Relaxed structures from a DFT study of interstitial O near the interface of amorphous Al2O3 on amorphous In3GaZn2O8

They can include metastable forms and reference structures, such as a clean host or a free molecule. Learned potentials proposed many of the starting structures, and made any amorphous part.

A periodic cell (Al52Ga10In30O159Zn20), relaxed in HSE06:
271
Lattice="11 0 0 0 11 0 0 0 26.1985" pbc="T T T"
O 0.877 4.828 0.008
O 7.529 9.429 0.24
O 0.3 10.058 0.183
In 8.229 3.512 0.401
O 5.481 7.093 0.515
Zn 6.899 0.192 0.791
Zn 3.616 0.291 0.762
In 2.488 3.684 0.872
Ga 5.701 5.236 1.038
O 9.095 5.205 1.047
In 3.444 7.429 1.083
O 1.307 7.759 1.114
In 9.385 9.153 1.072
O 6.04 3.181 1.163
In 10.891 6.219 1.285
O 3.836 5.166 1.447
Zn 0.012 2.163 1.607
O 9.152 2.227 1.69
O 3.288 9.618 1.723
O 3.358 1.912 1.942
Zn 1.345 9.725 1.965
O 5.876 0.092 2.434
O 9.425 7.51 2.369
O 1.202 3.418 2.516
O 0.859 0.63 2.633
O 8.861 10.489 2.606
In 5.357 2.088 2.784
O 6.458 5.669 2.762
Zn 8.404 5.68 2.796
O 3.891 7.238 3.134
Ga 2.285 1.584 3.476
Zn 8.88 2.646 3.532
Zn 4.168 5.166 3.454
O 0.535 6.388 3.499
In 4.221 9.425 3.592
Ga 10.309 10.968 3.629
O 0.239 9.327 3.653
O 7.158 1.93 3.964
O 9.42 4.441 4.024
Ga 10.207 7.658 4.087
O 4.735 3.475 4.191
Zn 2.276 7.034 4.245
O 6.101 8.915 4.218
In 7.24 10.672 4.157
O 3.485 0.32 4.293
In 0.632 4.354 4.312
O 10.048 1.452 4.628
In 6.409 6.895 4.605
O 2.644 5.22 4.827
O 1.788 2.509 5.002
O 8.534 7.095 4.954
O 2.913 8.618 5.22
Zn 1.175 9.415 5.408
In 6.304 2.859 5.624
O 8.873 10.149 5.551
O 6.855 4.972 5.685
O 10.836 8.003 5.874
Zn 4.316 0.486 6.028
O 6.356 0.464 6
In 8.954 4.93 6.064
In 3.095 3.838 6.233
O 0.095 4.813 6.276
O 5.145 6.895 6.27
In 9.157 1.027 6.497
Zn 1.18 1.528 6.597
O 4.519 2.364 6.628
O 8.109 2.919 6.762
In 8.897 8.369 6.814
O 1.136 10.593 6.883
Zn 0.371 6.516 7.081
In 3.868 8.217 7.11
Zn 5.847 5.432 7.316
O 10.596 1.988 7.536
O 9.334 6.376 7.631
O 4.312 10.247 7.581
O 2.122 2.8 7.806
O 1.77 7.716 7.875
O 7.183 8.707 7.925
In 6.435 10.726 7.999
O 4.16 4.685 8.087
Ga 0.925 9.423 8.248
O 8.359 0.52 8.403
In 4.009 2.504 8.715
O 10.172 9.098 8.784
O 5.96 1.687 8.944
In 7.777 2.751 8.861
O 6.815 4.795 8.926
In 0.365 2.979 9.141
O 4.375 7.978 9.198
Zn 8.629 5.564 9.252
O 9.43 3.816 9.728
Zn 2.245 7.484 9.826
In 6.551 8.097 9.82
O 1.831 9.605 9.848
In 3.971 10.048 9.84
O 3.305 1 9.966
In 4.782 5.206 10.046
O 6.083 10.117 10.146
In 9.268 0.082 10.198
Ga 10.12 8.039 10.347
O 10.9 1.27 10.359
O 1.78 3.773 10.423
O 8.478 7.173 10.401
O 0.491 6.899 10.644
Zn 1.565 0.422 10.671
O 4.582 3.253 10.721
Zn 5.941 1.646 10.937
O 7.967 1.67 10.898
O 3.182 6.316 11.063
O 5.979 6.504 11.132
O 9.817 9.503 11.519
Ga 2.958 2.841 11.597
In 9.195 2.972 11.905
In 1.381 5.34 11.87
O 3.719 9.529 12.014
Zn 7.828 6.421 12.161
O 2.111 1.357 12.312
In 4.465 7.477 12.297
O 10.822 3.997 12.459
O 7.946 4.559 12.639
O 5.35 1.216 12.699
O 6.205 8.537 12.744
Zn 5.504 10.327 12.807
O 2.889 4.162 12.868
O 10.031 1.419 13.319
Ga 9.91 8.973 13.307
O 8.682 7.593 13.512
Ga 0.852 1.465 13.608
O 0.615 8.402 13.746
In 2.459 9.456 13.662
O 0.854 5.694 14.011
O 3.394 7.534 14.014
Ga 5.908 2.032 14.219
Al 10.951 4.227 14.182
O 5.673 3.877 14.262
Al 7.503 4.216 14.308
Zn 3.846 4.475 14.406
O 7.714 2.419 14.461
In 7.122 8.532 14.602
O 1.358 10.976 14.568
O 6.357 10.482 14.687
O 0.953 2.901 14.752
O 9.421 9.949 14.823
Al 0.74 7.108 14.957
O 9.453 4.485 15.094
In 9.156 1.096 15.221
O 7.277 5.7 15.375
O 3.056 9.394 15.727
O 5.259 1.59 15.948
O 4.049 5.787 15.924
O 10.198 7.275 15.866
Al 3.632 7.647 15.86
O 5.619 7.697 15.948
Al 8.966 5.988 15.965
O 1.914 6.89 16.221
Al 6.157 0.084 16.307
O 3.021 3.548 16.299
Al 9.764 8.984 16.306
Al 1.825 10.547 16.274
Al 5.765 5.879 16.41
Al 1.234 2.662 16.516
O 8.075 8.495 16.615
O 10.398 2.085 16.69
Al 2.382 5.213 16.716
O 7.84 0.423 16.794
O 2.064 1.164 16.891
O 0.282 9.749 16.94
Al 4.551 2.889 16.974
O 0.658 4.341 17.04
O 5.736 4.21 17.241
Al 9.781 3.617 17.364
O 5.489 9.869 17.391
Al 6.531 8.308 17.483
O 8.896 5.202 17.551
O 8.048 2.92 17.802
O 3.84 7.783 17.856
O 6.626 6.445 17.964
Al 7.276 4.489 18.107
O 2.58 10.286 18.223
Al 7.915 1.269 18.34
Al 4.079 9.434 18.344
O 4.207 2.066 18.47
O 2.534 5.341 18.47
Al 2.544 1.166 18.725
Al 0.824 9.665 18.682
O 1.432 2.612 18.811
Al 2.691 7.011 18.943
Al 1.077 4.41 19.077
O 6.466 0.649 19.154
O 10.202 3.538 19.166
O 1.307 8.042 19.163
O 6.83 8.605 19.227
O 10.14 9.14 19.282
O 9.319 0.937 19.366
O 0.024 5.803 19.442
Al 10.881 1.898 19.532
O 0.768 0.255 19.567
Al 7.211 6.886 19.673
O 7.5 4.765 19.861
Al 9.427 5.079 19.948
Al 10.646 7.484 19.909
Al 5.075 1.577 19.978
O 8.912 6.848 20.038
O 4.523 9.41 20.125
Al 6.358 10.044 20.278
Al 9.467 10.41 20.258
O 3.349 0.911 20.402
O 3.412 6.866 20.542
O 5.942 6.458 20.832
O 1.764 4.377 20.921
O 5.924 2.86 20.982
O 7.957 10.254 21.059
O 0.406 1.961 21.276
Al 6.155 4.694 21.253
Al 4.823 7.793 21.327
O 5.564 0.41 21.382
Al 0.926 0.253 21.486
O 2.029 9.875 21.529
Al 3.764 10.494 21.479
O 9.844 4.659 21.629
Al 2.907 5.562 21.588
O 0.118 7.477 21.629
O 10.381 10.457 21.747
O 4.366 4.629 21.976
O 6.141 8.847 21.952
Al 1.326 3.149 22.109
Al 6.5 1.71 22.316
Al 1.672 8.213 22.364
Al 0.1 5.79 22.517
O 3.582 8.385 22.556
Al 7.519 9.618 22.637
O 8.155 2.327 22.708
O 7.164 4.87 22.804
O 1.874 6.361 22.779
O 2.765 2.45 22.942
Al 8.817 4.146 22.987
Al 4.165 3.468 23.26
O 3.973 10.96 23.281
O 1.028 0.504 23.413
O 0.634 4.086 23.396
Al 10.37 9.978 23.411
O 8.911 8.893 23.472
O 6.999 0.11 23.553
O 5.529 2.43 23.694
O 9.775 5.902 23.742
O 5.039 6.564 23.812
Al 2.667 0.928 23.878
O 0.704 8.857 23.853
Al 6.469 5.744 24.2
Al 4.101 7.941 24.169
Al 8.558 1.538 24.255
Al 5.39 10.801 24.331
Al 9.176 7.369 24.411
O 9.813 0.313 24.529
O 9.34 3.368 24.619
O 3.825 4.317 24.774
O 5.343 9.106 24.819
O 7.504 7.063 24.861
Al 0.076 3.784 25.018
Al 0.54 0.555 25.29
O 2.778 8.012 25.315
O 2.348 0.519 25.527
O 6.478 4.557 25.529
O 7.456 1.786 25.628
Al 5.717 2.565 25.585
O 3.87 3.068 25.553
Al 1 8.445 25.601
O 5.205 0.741 25.826
O 10.226 7.745 25.789
Al 6.494 8.18 25.805
O 0.449 2.244 25.855

A periodic cell (Al52Ga10In30O159Zn20, charge -1, net moment 1 μB), relaxed in HSE06:
271
Lattice="11 0 0 0 11 0 0 0 26.1985" pbc="T T T"
O 0.31 10.014 0.206
O 7.516 9.386 0.29
In 8.263 3.492 0.351
O 5.412 7.108 0.443
In 2.597 3.644 0.683
Zn 6.945 0.157 0.835
Zn 3.591 0.271 0.762
Ga 5.744 5.261 1.024
O 5.981 3.123 1.107
O 9.305 5.1 1.063
In 3.408 7.393 1.074
O 1.266 7.652 1.105
In 9.384 9.034 1.08
O 3.872 5.143 1.425
In 0.144 5.91 1.435
Zn 0.054 2.329 1.58
O 9.18 2.224 1.697
O 3.254 9.6 1.747
Zn 1.319 9.695 1.931
O 3.314 1.933 1.972
O 1.063 3.878 2.293
O 9.45 7.453 2.42
O 5.859 0.068 2.471
O 0.859 0.736 2.588
O 8.853 10.453 2.583
O 6.527 5.681 2.724
Zn 8.472 5.684 2.704
In 5.374 2.084 2.764
O 3.901 7.21 3.124
Zn 4.134 5.117 3.412
Ga 10.321 0.032 3.514
Ga 2.344 1.462 3.505
Zn 8.884 2.668 3.523
O 0.579 6.436 3.607
O 0.255 9.387 3.637
In 4.256 9.381 3.574
O 7.172 1.918 3.955
O 9.441 4.449 4.035
Ga 10.213 7.681 4.11
O 4.759 3.46 4.182
O 6.129 8.88 4.214
In 7.256 10.652 4.167
O 3.48 0.245 4.336
In 0.651 4.363 4.319
Zn 2.323 7.034 4.296
O 10.036 1.434 4.618
In 6.444 6.858 4.591
O 2.677 5.203 4.832
O 1.781 2.518 4.911
O 8.548 7.096 5.017
O 2.945 8.619 5.239
Zn 1.201 9.439 5.383
In 6.317 2.841 5.618
O 8.822 10.136 5.606
O 6.862 4.955 5.684
O 10.846 8.051 5.89
O 6.35 0.459 6.005
Zn 4.329 0.465 6.055
In 8.968 4.944 6.06
In 3.119 3.837 6.233
O 0.12 4.816 6.29
O 5.176 6.896 6.275
In 9.159 1.016 6.492
Zn 1.173 1.542 6.552
O 4.522 2.353 6.623
O 8.115 2.912 6.763
In 8.89 8.367 6.838
O 1.171 10.608 6.872
Zn 0.38 6.535 7.07
In 3.896 8.211 7.126
Zn 5.864 5.429 7.32
O 10.604 1.994 7.509
O 9.355 6.374 7.647
O 4.325 10.242 7.608
O 2.129 2.788 7.773
O 1.787 7.722 7.875
O 7.187 8.708 7.971
In 6.449 10.725 8.011
O 4.171 4.678 8.091
Ga 0.936 9.43 8.231
O 8.367 0.527 8.411
In 4.01 2.502 8.718
O 10.187 9.103 8.788
O 5.963 1.688 8.945
In 7.784 2.748 8.861
O 6.824 4.794 8.932
In 0.371 2.97 9.129
O 4.382 7.982 9.219
Zn 8.641 5.561 9.262
O 9.44 3.807 9.722
Zn 2.253 7.489 9.828
O 1.834 9.61 9.841
In 6.554 8.112 9.866
In 3.972 10.054 9.858
O 3.3 1.01 9.979
In 4.795 5.201 10.056
In 9.271 0.076 10.204
O 6.082 10.136 10.168
O 10.905 1.263 10.341
Ga 10.132 8.041 10.35
O 1.797 3.757 10.407
O 8.489 7.173 10.41
O 0.501 6.895 10.637
Zn 1.56 0.414 10.688
O 4.589 3.249 10.721
Zn 5.949 1.641 10.944
O 7.971 1.663 10.902
O 3.188 6.311 11.062
O 5.981 6.502 11.147
O 9.82 9.503 11.523
Ga 2.966 2.824 11.601
In 9.197 2.961 11.916
In 1.393 5.328 11.863
O 3.707 9.53 12.024
Zn 7.837 6.413 12.168
O 2.1 1.351 12.325
In 4.459 7.475 12.312
O 10.838 3.981 12.442
O 7.926 4.543 12.605
O 5.331 1.226 12.702
O 6.197 8.548 12.738
Zn 5.494 10.336 12.821
O 2.897 4.15 12.868
O 10.033 1.422 13.332
Ga 9.903 8.978 13.318
O 8.668 7.602 13.506
Ga 0.854 1.466 13.641
O 0.609 8.402 13.738
In 2.452 9.459 13.685
O 0.848 5.701 13.983
O 3.389 7.535 14.023
Ga 5.892 2.044 14.226
O 5.662 3.885 14.247
Al 10.953 4.23 14.168
Al 7.503 4.219 14.29
O 7.704 2.419 14.449
Zn 3.822 4.459 14.438
In 7.106 8.529 14.61
O 1.347 10.972 14.593
O 6.365 10.494 14.679
O 0.955 2.916 14.765
O 9.419 9.951 14.833
Al 0.732 7.104 14.949
O 9.425 4.512 15.006
In 9.143 1.102 15.236
O 7.257 5.703 15.351
O 3.047 9.393 15.737
O 10.183 7.269 15.848
O 4.034 5.787 15.942
Al 8.952 5.978 15.937
Al 3.62 7.646 15.882
O 5.605 7.685 15.942
O 5.244 1.591 15.951
O 1.902 6.893 16.21
Al 6.157 0.088 16.306
O 3.011 3.559 16.33
Al 9.755 8.975 16.316
Al 1.813 10.542 16.315
Al 5.755 5.862 16.409
Al 1.226 2.68 16.547
O 8.06 8.488 16.614
O 10.384 2.108 16.683
O 7.836 0.425 16.801
Al 2.37 5.234 16.757
O 2.039 1.171 16.902
Al 4.526 2.867 17.008
O 0.268 9.724 16.967
O 0.65 4.365 17.053
O 5.723 4.187 17.238
O 5.482 9.86 17.35
Al 9.761 3.605 17.412
O 8.875 5.18 17.507
Al 6.507 8.298 17.485
O 8.034 2.904 17.811
O 3.84 7.795 17.879
O 6.61 6.422 17.956
Al 7.261 4.474 18.113
O 2.549 10.281 18.203
Al 4.076 9.468 18.334
Al 7.886 1.26 18.365
O 4.168 2.029 18.494
O 2.53 5.379 18.508
Al 0.834 9.65 18.724
Al 2.496 1.157 18.771
O 1.407 2.631 18.8
Al 2.762 7.03 19.048
O 6.432 0.645 19.149
Al 1.074 4.428 19.106
O 10.178 3.538 19.189
O 1.334 8.025 19.228
O 6.786 8.581 19.221
O 10.158 9.137 19.32
O 9.306 0.934 19.374
Al 10.865 1.904 19.549
O 10.994 5.796 19.465
O 0.763 0.276 19.56
Al 7.186 6.872 19.673
O 7.509 4.747 19.853
Al 10.632 7.474 19.932
Al 5.032 1.548 20.016
Al 9.391 5.077 19.978
O 8.89 6.855 20.022
O 4.492 9.59 20.05
Al 6.291 10.022 20.279
Al 9.454 10.411 20.274
O 3.284 0.941 20.48
O 3.484 6.838 20.649
O 5.922 2.867 20.939
O 1.765 4.369 20.909
O 5.986 6.393 20.866
O 7.93 10.213 21.026
O 0.405 1.984 21.276
Al 6.12 4.647 21.303
O 5.584 0.438 21.421
Al 0.912 0.284 21.535
O 1.937 9.858 21.481
Al 3.696 10.428 21.495
Al 2.914 5.503 21.633
O 9.775 4.669 21.651
O 0.066 7.466 21.66
Al 4.906 7.555 21.697
O 10.347 10.502 21.778
O 6.092 8.871 21.921
Al 1.36 3.144 22.113
O 4.347 4.564 22.074
Al 6.469 1.772 22.293
Al 1.631 8.22 22.348
Al 0.059 5.777 22.535
O 3.518 8.523 22.56
Al 7.496 9.6 22.605
O 8.138 2.299 22.714
O 1.862 6.369 22.776
O 7.09 4.825 22.875
Al 8.768 4.148 23.031
O 2.772 2.59 23.054
O 3.953 0.011 23.292
O 0.596 4.1 23.342
O 1.084 0.588 23.408
O 5.104 6.85 23.424
O 8.869 8.835 23.418
Al 10.306 9.903 23.404
O 7.044 0.055 23.601
Al 4.171 3.562 23.605
O 5.572 2.406 23.733
O 9.723 5.87 23.764
O 0.696 8.876 23.85
Al 2.705 1.04 23.935
Al 8.488 1.421 24.232
Al 6.275 5.711 24.235
Al 4.027 8.05 24.165
Al 5.389 10.809 24.299
Al 9.076 7.326 24.406
O 9.819 0.255 24.52
O 9.34 3.336 24.617
O 4.527 5.056 24.57
O 7.377 7.101 24.785
O 5.294 9.13 24.828
Al 0.077 3.765 24.967
Al 0.54 0.525 25.268
O 2.732 7.983 25.317
O 3.896 2.949 25.41
O 2.334 0.493 25.548
Al 5.643 2.393 25.627
Al 0.923 8.379 25.594
O 7.457 1.718 25.66
O 6.734 4.73 25.696
O 10.153 7.774 25.728
O 0.45 2.233 25.833
Al 6.459 8.21 25.793
O 5.218 0.62 25.871
O 1.037 4.833 26

A periodic cell (Al52Ga10In30O159Zn20, charge -1, net moment 1 μB), relaxed in HSE06:
271
Lattice="11 0 0 0 11 0 0 0 26.1985" pbc="T T T"
O 0.244 10.004 0.241
In 8.347 3.414 0.349
O 7.505 9.385 0.282
O 5.388 7.118 0.372
In 2.571 3.599 0.64
Zn 3.594 0.249 0.746
Zn 6.867 0.145 0.757
O 5.936 3.269 0.984
Ga 5.72 5.309 1.034
O 9.319 5.045 1.097
In 3.392 7.411 1.066
O 1.26 7.657 1.104
In 9.371 9.038 1.075
O 3.833 5.14 1.362
In 0.144 5.915 1.423
Zn 0.084 2.299 1.595
O 9.208 2.152 1.71
O 3.256 9.589 1.762
O 3.326 1.942 1.946
Zn 1.316 9.718 1.924
O 1.067 3.867 2.289
O 5.861 0.115 2.435
O 9.457 7.436 2.397
O 0.879 0.727 2.608
O 8.853 10.424 2.617
In 5.414 2.139 2.663
O 6.52 5.723 2.712
Zn 8.464 5.686 2.707
O 3.894 7.184 3.113
Zn 4.088 5.108 3.381
Ga 10.324 0.021 3.522
Ga 2.372 1.48 3.502
Zn 8.909 2.662 3.528
O 0.574 6.43 3.601
O 0.257 9.377 3.637
In 4.229 9.375 3.592
O 7.173 1.95 3.91
O 9.436 4.448 4.037
O 4.775 3.465 4.098
Ga 10.208 7.682 4.095
In 7.245 10.674 4.137
O 6.114 8.899 4.197
O 3.465 0.24 4.342
In 0.646 4.361 4.31
Zn 2.311 7.03 4.29
O 10.046 1.429 4.623
In 6.427 6.872 4.583
O 2.673 5.2 4.83
O 1.784 2.526 4.91
O 8.537 7.104 4.996
O 2.931 8.61 5.236
Zn 1.19 9.44 5.386
In 6.298 2.859 5.573
O 8.8 10.146 5.607
O 6.847 4.967 5.67
O 10.832 8.051 5.882
Zn 4.326 0.498 6.046
O 6.345 0.49 5.981
In 8.958 4.939 6.058
In 3.066 3.872 6.278
O 0.126 4.82 6.286
O 5.166 6.91 6.272
In 9.143 1.023 6.488
Zn 1.153 1.545 6.538
O 4.505 2.396 6.595
O 8.094 2.92 6.744
In 8.877 8.37 6.821
O 1.153 10.612 6.872
Zn 0.366 6.543 7.066
In 3.887 8.224 7.125
Zn 5.848 5.433 7.309
O 10.587 2.02 7.494
O 9.338 6.372 7.634
O 4.323 10.259 7.594
O 2.116 2.77 7.787
O 1.776 7.729 7.871
O 7.176 8.713 7.957
In 6.443 10.731 7.991
O 4.148 4.692 8.092
Ga 0.923 9.436 8.234
O 8.357 0.537 8.408
In 4.008 2.5 8.71
In 7.772 2.753 8.848
O 10.175 9.105 8.789
O 5.953 1.69 8.933
O 6.807 4.798 8.92
In 0.354 2.966 9.133
O 4.373 7.995 9.213
Zn 8.626 5.564 9.256
O 9.423 3.809 9.717
Zn 2.241 7.495 9.826
O 1.831 9.612 9.839
In 6.547 8.117 9.855
In 3.97 10.06 9.859
O 3.296 1.012 9.979
In 4.783 5.204 10.056
In 9.255 0.077 10.205
O 6.082 10.142 10.156
O 10.898 1.252 10.326
O 1.782 3.759 10.407
O 8.478 7.175 10.403
Ga 10.121 8.044 10.351
O 0.49 6.897 10.635
Zn 1.555 0.413 10.689
O 4.58 3.249 10.712
Zn 5.941 1.637 10.938
O 7.961 1.668 10.899
O 3.179 6.317 11.057
O 5.972 6.509 11.137
O 9.809 9.505 11.524
Ga 2.956 2.827 11.598
In 9.179 2.964 11.925
In 1.383 5.33 11.862
O 3.704 9.534 12.024
Zn 7.827 6.421 12.166
O 2.09 1.354 12.323
In 4.454 7.478 12.311
O 10.826 3.979 12.442
O 7.916 4.553 12.609
O 5.332 1.224 12.701
O 6.193 8.545 12.742
Zn 5.49 10.334 12.831
O 2.896 4.155 12.862
O 10.027 1.419 13.332
Ga 9.899 8.981 13.321
O 8.663 7.604 13.505
Ga 0.849 1.462 13.645
O 0.606 8.402 13.734
In 2.45 9.459 13.689
O 0.842 5.701 13.979
O 3.389 7.536 14.024
Ga 5.89 2.046 14.225
O 5.658 3.887 14.249
Al 10.947 4.229 14.169
Al 7.497 4.223 14.294
O 7.702 2.422 14.443
Zn 3.816 4.458 14.439
In 7.103 8.525 14.616
O 1.342 10.969 14.598
O 6.359 10.487 14.685
O 0.953 2.916 14.764
O 9.417 9.95 14.839
Al 0.729 7.104 14.946
O 9.421 4.512 15.012
In 9.139 1.104 15.24
O 7.254 5.705 15.359
O 3.046 9.392 15.737
O 10.182 7.269 15.846
O 5.243 1.59 15.949
O 4.034 5.789 15.943
Al 8.95 5.98 15.942
Al 3.618 7.647 15.887
O 5.605 7.684 15.953
O 1.901 6.896 16.205
Al 6.15 0.086 16.311
O 3.011 3.561 16.326
Al 9.755 8.973 16.321
Al 1.811 10.536 16.325
Al 5.752 5.862 16.419
Al 1.229 2.683 16.548
O 8.06 8.482 16.623
O 10.384 2.11 16.683
O 7.83 0.426 16.803
Al 2.369 5.239 16.757
O 2.035 1.17 16.903
Al 4.524 2.867 17.007
O 0.652 4.37 17.047
O 0.266 9.716 16.982
O 5.723 4.186 17.242
Al 9.764 3.608 17.41
O 5.481 9.86 17.361
O 8.875 5.183 17.513
Al 6.504 8.296 17.493
O 8.035 2.904 17.81
O 3.844 7.791 17.891
O 6.609 6.415 17.973
Al 7.262 4.473 18.116
O 2.549 10.276 18.198
Al 7.885 1.259 18.367
Al 4.076 9.464 18.352
O 4.166 2.027 18.489
O 2.538 5.384 18.506
Al 0.843 9.652 18.744
Al 2.488 1.151 18.773
O 1.414 2.642 18.796
Al 1.087 4.437 19.107
Al 2.781 7.024 19.076
O 6.434 0.649 19.16
O 10.181 3.541 19.182
O 6.783 8.575 19.228
O 1.355 8.029 19.258
O 9.304 0.935 19.378
O 10.172 9.14 19.353
Al 10.87 1.903 19.539
O 0.001 5.803 19.456
O 0.773 0.287 19.556
Al 7.188 6.877 19.689
O 7.518 4.729 19.862
Al 10.643 7.475 19.947
Al 5.015 1.526 20.01
Al 9.406 5.075 19.974
O 8.895 6.849 20.035
O 4.482 9.585 20.066
Al 6.281 9.999 20.293
Al 9.463 10.422 20.293
O 3.291 0.923 20.464
O 3.514 6.807 20.674
O 5.904 2.859 20.948
O 1.787 4.398 20.907
O 6.007 6.38 20.903
O 7.931 10.2 21.029
O 0.394 2.005 21.26
Al 6.177 4.635 21.298
O 5.588 0.399 21.422
O 1.911 9.876 21.512
Al 3.672 10.431 21.53
Al 0.923 0.33 21.597
O 9.821 4.661 21.642
Al 2.934 5.498 21.684
O 0.08 7.463 21.675
Al 4.913 7.519 21.759
O 10.346 10.551 21.802
O 6.107 8.829 21.934
Al 1.379 3.145 22.083
Al 6.511 1.719 22.23
O 4.397 4.607 22.182
Al 1.634 8.236 22.366
Al 0.089 5.773 22.537
O 3.527 8.53 22.553
Al 7.504 9.569 22.608
O 8.142 2.299 22.702
O 7.162 4.835 22.847
O 1.874 6.38 22.807
O 2.83 2.572 22.882
Al 8.822 4.146 23.025
O 3.873 0.019 23.312
O 0.642 4.095 23.338
O 1.099 0.707 23.448
O 8.898 8.821 23.389
Al 10.297 9.908 23.407
Al 4.243 3.442 23.538
O 5.024 6.805 23.527
O 7.103 0.034 23.598
O 5.502 2.103 23.661
O 9.741 5.859 23.757
O 0.696 8.911 23.864
Al 2.74 1.175 24.059
Al 8.45 1.368 24.199
Al 6.308 5.72 24.175
Al 4.032 8.132 24.181
Al 5.376 10.962 24.237
Al 9.097 7.325 24.38
O 9.811 0.247 24.532
O 9.379 3.339 24.61
O 7.371 7.167 24.69
O 5.29 4.346 24.81
O 5.303 9.231 24.796
Al 0.109 3.75 24.953
O 3.602 2.671 25.221
Al 0.537 0.508 25.264
O 2.726 8.012 25.32
Al 5.548 2.51 25.52
O 2.292 0.338 25.574
O 7.421 1.79 25.604
Al 0.914 8.397 25.604
O 10.15 7.754 25.722
Al 6.44 8.247 25.727
O 0.491 2.228 25.848
O 7.07 5.048 25.82
O 5.212 0.692 25.88
O 1.04 4.838 25.99
